Computed values

We ran r²SCAN on an O atom (bonded to 1 In, 1 Ga and 1 Zn; 3.25 Å from the defect) at an O vacancy (charge 0; the missing O was bonded to 1 In, 1 Ga and 2 Zn; nearest metals Zn at 1.5 Å, Ga at 2.0 Å, Zn at 2.3 Å, In at 2.9 Å and Ga at 3.3 Å) in amorphous InGaZnO4 (remark: not checked against measurements; a learned potential made the glass; with the core hole its sign may differ) and found that its O 1s BE shift (initial state only) vs. mean O BE of the defect-free film is -0.59 eV and its initial-state O 1s core-level binding energy shift relative to the same atom in the defect-free structure is 0.15 eV.
We ran r²SCAN on an O atom (bonded to 2 In and 2 Ga; 2.80 Å from the defect) at interstitial H (charge +1; as a hydroxyl; nearest metals Ga at 2.4 Å, Ga at 2.5 Å, In at 2.6 Å, In at 2.9 Å and In at 3.1 Å) in amorphous ternary oxide containing indium and gallium in a mole ratio of 1 to 2 (remark: not checked against measurements; a learned potential made the glass; without the cell's charged background, about 0.2 eV higher per unit of positive charge; with the core hole its sign may differ) and found that its O 1s BE shift (initial state only) vs. mean O BE of the defect-free film is -0.13 eV and its initial-state O 1s core-level binding energy shift relative to the same atom in the defect-free structure is -0.15 eV.